Computed values

Hf3Ge2 [P4/mbm], at 5 GPa by DFT (PBEsol) -> V/N 17.7 Å³/atom
LiAg2NbSe4 [P-42m, #111] by AM05 -> V/N 29.3 Å³/atom
Heusler MnCo2Sb by OFR2 -> magnetic moment per atom 1.50 Bohr magnetons per atom
MnFe3B4 [Pmm2, #25] by DFT-LDA -> V/N 7.6 Å³/atom